## Y2O3 with an amorphous structure, reaction Y-O + H2 → Y-H + H-O of one molecule with one Y-O bond, one representative bond of length 2.49 Å between the attacked Y (bound to 5 O) and the departing O (bound to 4 Y, at 102°, 114° and 115° to the bond)
r²SCAN+rVV10 results
remark: a learned potential made the glass
theoretical supercell bandgap at the Γ point prior to insertion of the molecule: 4.14 eV

## non-crystalline Al2O3 carrying 7.2 OH per nm² of surface, surface Al atom (bonded to 4 O, and to O of the adsorbate; 1.7 Å below the adsorbate-free surface's top heavy atom) beside intact adsorbed Hf(OtBu)4, adsorption density 0.45 nm⁻²
r²SCAN ΔSCF on r²SCAN+rVV10 geometries results
remark: its lab check passed, but had no case like this; one small patch, and a learned potential made the glass; the surface is metastable, as it has a lower form; partly dissociated, with a bond stretched by over 18%; a bond of the surface opens
XPS chemical shift of Al 2p3/2 from the substrate component: 0.41 eV
initial-state part of BE(Al 2p3/2) − BE(substrate Al 2p3/2): 0.38 eV
final-state term of ΔE_B(Al 2p3/2) relative to the substrate peak: 0.03 eV